DFT results

W2 adsorbed on NH₂-terminated α-cristobalite SiO₂(101) with 4.9 groups per nm², unreacted adsorbed state
functional: r2SCAN+rVV10
remark: this method missed its lab check; rests on an intact structure that is metastable against reacting with the surface; the surface is metastable, as it has a lower form; the flat form isn't level
energy of the heaped or upright form less the flat-lying form: -0.01 eV

Ag(001)/P4mm-KNbO₃(001)/Ag(001) junction in short circuit, 17 cation planes thick, ending in NbO2, fcc Ag strained to fit the film, abrupt single-domain model, polarity named as it started
functional: RPBE on r2SCAN+rVV10 geometries
remark: the same calculation in HSE06 missed its lab check; the film lost most of its polarization as it relaxed; sensitive to the k-mesh; carriers spilled into the film in r2SCAN+rVV10, so barriers and fields reflect a pinned band edge, not the interface; rough, as the potential in the film isn't linear
electron barrier height for polarization directed away from the interface: -0.49 eV
E_C − E_F at the interface that the polarisation points towards: -0.45 eV
Φ_p (P pointing away from the interface): 2.09 eV
depth of the valence-band maximum below the electrode Fermi level (P toward the interface): 2.05 eV

gaseous Be2B4H16, the dimer of Be(BH4)2, from the crystal with space group I41cd, 8 formula units per primitive cell
functional: rev-vdW-DF2
dipole moment: 1.78 D
lowest vibrational frequency in the harmonic approximation: 70 cm⁻¹

Si₂₈B₆P₄O₇₅ model of BPSG with three B and two P for every 14 Si, reaction B-O + HF → B-F + H-O of one molecule with one B-O bond, for cleavage of one 1.35 Å bond chosen for its low final-state energy, with attack on B bound to 3 O and the leaving O bridging 1 B and 1 Si at 134°
functional: rev-vdW-DF2 on r2SCAN+rVV10 geometries
remark: not checked against measurements; the glass is a bond-switching model
pre-reaction complex (PRC) formation energy from the free gas molecule and the empty glass host: -0.37 eV

aminated monoclinic HfO₂(001) with 3.8 nm⁻² of bridging NH₂ and 3.8 nm⁻² of bridging OH, etch step *Hf + *OH + HCl(g) + H2O(g) → *Hf-Cl + H2O(g) + H2O(g) (HCl turning OH into H2O, with H2O as the proton's relay), 1.06 nm² surface cell
functional: r2SCAN+rVV10
remark: the surface is metastable, as it has a lower form
r‡(O-Hf), longer of two cleaved bonds: 2.22 angstrom
lower-bound estimate of the imaginary harmonic frequency at the transition state: 110 cm⁻¹

freestanding anatase (I41/amd) TiO₂ (112) slab with 6 cation layers, H₂O coverage of 3 per 29 Å² on each side
functional: HSE06 on r2SCAN+rVV10 geometries
remark: this method missed its lab check; some molecules are loosely bound and turn easily; sensitive to the arrangement of H; the k-mesh can miss a band edge
ionisation energy from the bulk band edge (mean of both faces): 7.83 eV

the aqueous cleavage of the Ga-P bond of GaCl2(H2O)-PH2 (a cluster model of GaP) by water, 3 further explicit waters, in pure water, hydrolysis
functional: PBE0-D3(BJ)/SMD//B3LYP-D4
remark: this method missed its lab check; includes the metal's uptake of water; the metal may hold too few waters
relative Gibbs energy of the pre-reactive complex (25 °C, separated reactants as zero): -12.0 kJ mol⁻¹
G_rel of the first TS (H transfer) at 25 °C, referenced to the free reactants: 38.9 kJ mol⁻¹
ΔG of INT relative to isolated reactants at 25 °C (bond uncleaved, no new non-water ligand on the metal): 17.1 kJ mol⁻¹
product-complex free energy at 25 °C, referenced to the free reactants: -5.8 kJ mol⁻¹

La1 Pb1 Pd1 [P-62m, hexagonal], r²SCAN geometry
functional: r2SCAN + SOC + Boltzmann transport with a constant mean free path
remark: the same calculation in r2SCAN missed its lab check; so anisotropic that a polycrystal's value can lie far from the mean
effective carrier density derived from the magnitude of the averaged Hall coefficient at 295 K: 1.16 ×10²² cm⁻³
Hall mobility μ_H at 295 K per nanometer of mean free path: 1.34 cm²/(V s)

bare β-Si3N4(10-10)
functional: r2SCAN+rVV10
remark: a thin slab's edges, which may be those of its other face
energy of the top of the valence band relative to the vacuum level: -5.13 eV
conduction-band minimum (CBM) referenced to vacuum: -3.23 eV

amorphous Ta₂O₅ with 4.7 OH/nm², reaction O-[C5H13O2Si]* + Ru(EtCp)2 → O-Ru(EtCp)* + [C5H13O2Si]EtCp (Ru(EtCp)2 = bis(ethylcyclopentadienyl)ruthenium) at a full inhibitor layer of trimethoxy(propyl)silane (bound by Si(nPr)(OMe)3 + H* → SiC5H13O2* + CH4O; 1.6 per nm²), less one molecule per cell,, 1.27 nm² supercell
functional: ωB97M-V//r2SCAN+rVV10
remark: not checked against measurements; from a constrained structure, not a true saddle; one patch of a glass that a learned potential made; the slab has a lower form
transition-state energy relative to the separated reactants: 4.53 eV
activation energy from the adsorbed state: 5.74 eV

hydroxylated (-111) surface of monoclinic ZrO₂, with 4.5 bridging OH groups per nm², reaction O-H* + Ru(tmm)(CO)3 → O-Ru(CO)3(tmm·H)* (Ru(tmm)(CO)3 = tricarbonyl(trimethylenemethane)ruthenium) at a full inhibitor layer of (dimethylamino)trimethylsilane (bound by SiMe3(NMe2) + H* → SiC3H9* + C2H7N; 3.0 per nm²), 1.33 nm² supercell
functional: r2SCAN+rVV10
remark: not checked against measurements; from a constrained structure, not a true saddle
transition-state energy relative to the separated reactants: 3.77 eV
activation energy from the adsorbed state: 4.22 eV
shift of the transition-state energy by the inhibitor, inhibited less uninhibited surface, each at its best site: 3.54 eV

GaS/Ga₂S₃ heterobilayer with polar α-In₂Se₃-type Ga₂S₃, 1×1 GaS on the octahedral side of a 1×1 polar layer, the latter strained to match with its dipole pointing away from the interface
functional: HSE06 on r2SCAN+rVV10 geometries
remark: not checked against measurements
ΔE_v (GaS edge minus polar-layer edge): 0.758 eV
GaS VBM with respect to the vacuum level below the polar layer: -5.051 eV
energy of the GaS conduction band minimum minus that of the polar layer: 1.169 eV
GaS CBM referenced to the vacuum level on the polar-layer side: -1.897 eV

gaseous C2H6⁺, doublet, cation of: ethane
functional: ωB97X-D3(BJ)
ZPE correction: 1.869 eV
lowest normal-mode frequency (harmonic): 244 cm⁻¹
maximum harmonic wavenumber ν̃_max: 3267 cm⁻¹

diamond (carbon), point defect Zn_C, defect charge -2, concentration 1e20 cm⁻³, carrier-phonon scattering not included
functional: r2SCAN + T-matrix and Boltzmann transport
remark: this method missed its lab check on dopants that give free carriers
k_L (T = 200 K): 942 W/(m K)
k_L (T = 400 K): 486 W/(m K)
k_L (T = 600 K): 418 W/(m K)

thermal ALD of RuAl on Al-terminated RuAl(100) from Ru(acac)3, then AlH(CH3)2, doses: 10 Pa for 2 s then 100 Pa for 10 s, with 5 s purges, acac: acetylacetonate
functional: a mean-field microkinetic model on r2SCAN+rVV10//rev-vdW-DF2 (worse than guessing on published processes)
remark: this model missed its lab check; the model has no sink for the precursor's carbon, so any that stays limits growth; saturation is unsure, as dense layers rebuild the surface; no growth of RuAl, with solid C favoured; that may be false, as this functional puts deposition too far uphill; not yet steady
net Al GPC at 100 °C: 0.00 atoms/nm²
net Ru GPC at 100 °C: 0.0065 atoms/nm²
net Al GPC at 200 °C: 0.00 atoms/nm²
net Ru GPC at 200 °C: 0.00 atoms/nm²

cubic indium oxide, point defect Heᵢ, most stable configuration on the diffusion path
functional: PBEsol
remark: not checked against measurements
lowest principal value of the force dipole tensor at defect charge q = 0 (positive when it dilates the crystal): 1.1 eV
second-largest principal component of the elastic dipole tensor for charge state 0 (positive if the defect expands the lattice): 2.9 eV
maximum eigenvalue of the elastic dipole tensor P_ij for q = 0 (positive = expansive): 2.9 eV